Calculated properties

reaction AlH3(N(CH3)3)* → AlH2(N(CH3)3)* + H* on Rh(111) precovered with 2.5 Me-amd per nm², 1.57 nm² cell, Me-amd: N,N'-dimethylacetamidinate by harmonic transition-state theory on RPBE//rev-vdW-DF2 (remark: it may split as it lands; may be too fast, as any rise to the separated fragments isn't counted) → decadic logarithm of the forward rate coefficient in s⁻¹ at 200 °C 12.1, decadic logarithm of the forward rate coefficient in s⁻¹ at 300 °C 12.2, decadic logarithm of the forward rate coefficient in s⁻¹ at 400 °C 12.3
H loss from adsorbed CH$_{3}$OH to give CH$_{2}$OH* and H* on Ir(111) after preadsorption of 1.9 C5H5 per nm², surface cell area 1.61 nm² by harmonic transition-state theory on RPBE//rev-vdW-DF2 (remark: the layer has a lower arrangement that the search missed) → decadic logarithm of the forward rate coefficient in s⁻¹ at 200 °C 2.0, decadic logarithm of the forward rate coefficient in s⁻¹ at 300 °C 3.7, decadic logarithm of the forward rate coefficient in s⁻¹ at 400 °C 4.9, base-10 logarithm of the per-site reverse rate constant in s⁻¹ at 300 °C and unit coverages 7.0
splitting of adsorbed CO into C and O adatoms on Al/Ru-terminated RuAl(110) by harmonic transition-state theory on rev-vdW-DF2 (remark: this method missed its lab check on barriers) → decadic logarithm of the forward rate coefficient in s⁻¹ at 200 °C -5.9, decadic logarithm of the forward rate coefficient in s⁻¹ at 300 °C -2.8, decadic logarithm of the forward rate coefficient in s⁻¹ at 400 °C -0.6, base-10 logarithm of the per-site reverse rate constant in s⁻¹ at 300 °C and unit coverages -2.3, common logarithm of the reaction probability per molecule striking the surface from the gas at 300 °C 0.0
the reaction Si3H8* → SiH3SiHSiH3* + H* on Si-terminated tetragonal WSi2(112) precovered with 14.5 Si per nm², 1.24 nm² cell by harmonic transition-state theory on rev-vdW-DF2 (remark: this method missed its lab check on clean surfaces' barriers; the surface itself rearranges; the layer rearranges into a lower form than its reference; an adsorbed state may be short-lived; the search may have missed a lower arrangement of the layer) → decadic logarithm of the forward rate coefficient in s⁻¹ at 200 °C 8.6, decadic logarithm of the forward rate coefficient in s⁻¹ at 300 °C 9.2, decadic logarithm of the forward rate coefficient in s⁻¹ at 400 °C 9.6
step Ti(C$_{6}$H$_{6}$)$_{2}$* → Ti(C$_{6}$H$_{6}$)* + C$_{6}$H$_{6}$* on the (131) surface of C54-TiSi$_{2}$ (a < b < c) with Si/Ti termination by harmonic transition-state theory on r2SCAN+rVV10//rev-vdW-DF2 (remark: the same calculation in rev-vdW-DF2 missed its lab check on barriers; the saddle is mainly another motion than the bond's breaking) → decadic logarithm of the forward rate coefficient in s⁻¹ at 200 °C 5.9, decadic logarithm of the forward rate coefficient in s⁻¹ at 300 °C 6.9, decadic logarithm of the forward rate coefficient in s⁻¹ at 400 °C 7.6, base-10 logarithm of the per-site reverse rate constant in s⁻¹ at 300 °C and unit coverages -9.7, common logarithm of the reaction probability per molecule striking the surface from the gas at 300 °C 0.0
Si$_{3}$H$_{8}$* → SiH$_{3}$SiH$_{2}$SiH$_{2}$* + H* on I-precovered, Si-terminated TaSi$_{2}$(10$\bar{1}$2) (6.5 I/nm²), surface cell area 1.53 nm² by harmonic transition-state theory on rev-vdW-DF2 (remark: this method missed its lab check on clean surfaces' barriers; the surface itself rearranges; an adsorbed state may be short-lived; it may split as it lands; the search may have missed a lower arrangement of the layer; the barrier may be far too high, as the top wasn't joined to the reactant; no saddle, as the path falls straight to the products; further bonds break past the saddle) → decadic logarithm of the forward rate coefficient in s⁻¹ at 200 °C -8.5, decadic logarithm of the forward rate coefficient in s⁻¹ at 300 °C -5.1, decadic logarithm of the forward rate coefficient in s⁻¹ at 400 °C -2.8
reaction Co(iPr-dad)2* → Co(iPr-dad)* + iPr-dad* on Co/Si-terminated CoSi(100) precovered with 15.4 Si per nm², 1.56 nm² cell, iPr-dad: 1,4-diisopropyl-1,4-diazabutadiene by harmonic transition-state theory on RPBE//rev-vdW-DF2 (remark: the surface itself rearranges; an adsorbed state may be short-lived; the barrier may be far too high, as the path may not begin at the reactant's lowest pose; the layer is metastable; only an estimate, as no saddle converged) → decadic logarithm of the forward rate coefficient in s⁻¹ at 200 °C 0.6, decadic logarithm of the forward rate coefficient in s⁻¹ at 300 °C 2.5, decadic logarithm of the forward rate coefficient in s⁻¹ at 400 °C 3.8
*CH$_{3}$CH$_{2}$CH$_{3}$ → *CH$_{3}$CHCH$_{3}$ + *H on Ni$_{2}$Al$_{3}$(10$\bar{1}$1) (Al-terminated) by harmonic transition-state theory on RPBE//rev-vdW-DF2 (remark: the reactant is unbound in this method, so this means little) → decadic logarithm of the forward rate coefficient in s⁻¹ at 200 °C 0.1, decadic logarithm of the forward rate coefficient in s⁻¹ at 300 °C 2.1, decadic logarithm of the forward rate coefficient in s⁻¹ at 400 °C 3.5
reaction Si$_{3}$H$_{8}$* → SiH$_{3}$SiHSiH$_{3}$* + H* on Si-terminated PtSi(011) (axes b < a < c) precovered with 5.1 F per nm², surface cell area 1.58 nm² by harmonic transition-state theory on r2SCAN+rVV10//rev-vdW-DF2 (remark: the same calculation in rev-vdW-DF2 missed its lab check on clean surfaces' barriers; it may split as it lands) → decadic logarithm of the forward rate coefficient in s⁻¹ at 200 °C 8.5, decadic logarithm of the forward rate coefficient in s⁻¹ at 300 °C 9.1, decadic logarithm of the forward rate coefficient in s⁻¹ at 400 °C 9.6
elementary step SiF$_{2}$I$_{2}$* → SiF$_{2}$I* + I* at the Co/Si-terminated (110) surface of CoSi$_{2}$ by harmonic transition-state theory on rev-vdW-DF2 (remark: this method missed its lab check on barriers) → decadic logarithm of the forward rate coefficient in s⁻¹ at 200 °C 11.1, decadic logarithm of the forward rate coefficient in s⁻¹ at 300 °C 11.3, decadic logarithm of the forward rate coefficient in s⁻¹ at 400 °C 11.5, base-10 logarithm of the per-site reverse rate constant in s⁻¹ at 300 °C and unit coverages -2.2, common logarithm of the reaction probability per molecule striking the surface from the gas at 300 °C 0.0
Langmuir–Hinshelwood step Si$_{3}$H$_{8}$* + I* → SiH$_{3}$SiH$_{2}$SiH$_{2}$* + HI* on I-precovered (5.9 I per nm²), Si-terminated Mo$_{3}$Si(110), surface cell area 1.35 nm² by harmonic transition-state theory on r2SCAN+rVV10//rev-vdW-DF2 (remark: the same calculation in rev-vdW-DF2 missed its lab check on clean surfaces' barriers; it may split as it lands; the layer rearranges into a higher form than its reference, and a lower one may exist) → log10 of the forward rate constant in s⁻¹ at 200 °C, per site at unit coverages -10.6, log10 of the forward rate constant in s⁻¹ at 300 °C, per site at unit coverages -6.9, log10 of the forward rate constant in s⁻¹ at 400 °C, per site at unit coverages -4.2
AlF$_{3}$* → AlF$_{2}$* + F* on C-precovered, Al-terminated Al$_{3}$Ta(110) (8.6 C/nm²), surface cell area 1.4 nm² by harmonic transition-state theory on rev-vdW-DF2 (remark: this method missed its lab check on clean surfaces' barriers; the surface itself rearranges; the layer rearranges into a lower form than its reference; the layer has a lower arrangement that the search missed; counts from the reactant's rearranged layer; the top may be too high, as its layer is in a higher form than the reactant's; may include a further rebuilding of the surface) → decadic logarithm of the forward rate coefficient in s⁻¹ at 200 °C 8.2, decadic logarithm of the forward rate coefficient in s⁻¹ at 300 °C 9.1, decadic logarithm of the forward rate coefficient in s⁻¹ at 400 °C 9.8
C$_{2}$H$_{5}$* → C$_{2}$H$_{4}$* + H* step on the (101) face of Al/Cu-terminated θ-CuAl$_{2}$ by harmonic transition-state theory on RPBE//rev-vdW-DF2 → decadic logarithm of the forward rate coefficient in s⁻¹ at 200 °C -1.3, decadic logarithm of the forward rate coefficient in s⁻¹ at 300 °C 1.1, decadic logarithm of the forward rate coefficient in s⁻¹ at 400 °C 2.9, base-10 logarithm of the per-site reverse rate constant in s⁻¹ at 300 °C and unit coverages 8.3
the reaction Hf(N(CH3)2)2* + H* → Hf(N(CH3)2)* + HN(CH3)2* on Hf/N-terminated HfN(100) by harmonic transition-state theory on RPBE//rev-vdW-DF2 (remark: the saddle is only one stage's, and another may be higher; a much lower path may exist; DFT didn't follow the whole path) → log10 of the forward rate constant in s⁻¹ at 200 °C, per site at unit coverages -13.1, log10 of the forward rate constant in s⁻¹ at 300 °C, per site at unit coverages -8.5, log10 of the forward rate constant in s⁻¹ at 400 °C, per site at unit coverages -5.2, base-10 logarithm of the per-site reverse rate constant in s⁻¹ at 300 °C and unit coverages 7.0
reaction Ru(dmbd)(CO)3* → Ru(CH3C(CH2)C(CH2)CH2)(CO)3* + H* on Ru(10-15) precovered with 1.2 dmbd per nm², 1.69 nm² cell, dmbd: 2,3-dimethylbutadiene by harmonic transition-state theory on r2SCAN+rVV10//rev-vdW-DF2 (remark: the same calculation in rev-vdW-DF2 missed its lab check on clean surfaces' barriers; an adsorbed state may be short-lived; may be too fast, as any rise to the separated fragments isn't counted) → decadic logarithm of the forward rate coefficient in s⁻¹ at 200 °C 5.4, decadic logarithm of the forward rate coefficient in s⁻¹ at 300 °C 6.3, decadic logarithm of the forward rate coefficient in s⁻¹ at 400 °C 7.0
AlH$_{3}$–N(CH$_{3}$)$_{3}$ bond cleavage in adsorbed AlH$_{3}$(N(CH$_{3}$)$_{3}$) on Mo(110) precovered by 10.7 O/nm², giving AlH$_{3}$* + N(CH$_{3}$)$_{3}$*, surface cell area 1.12 nm² by harmonic transition-state theory on rev-vdW-DF2 (remark: this method missed its lab check on clean surfaces' barriers; the layer rearranges into a higher form than its reference, and a lower one may exist; an adsorbed state may be short-lived; it may split as it lands; the layer has a lower arrangement that the search missed; only an estimate, as no saddle converged; may be too fast, as any rise to the separated fragments isn't counted; further bonds break past the saddle) → decadic logarithm of the forward rate coefficient in s⁻¹ at 200 °C 2.4, decadic logarithm of the forward rate coefficient in s⁻¹ at 300 °C 4.5, decadic logarithm of the forward rate coefficient in s⁻¹ at 400 °C 6.0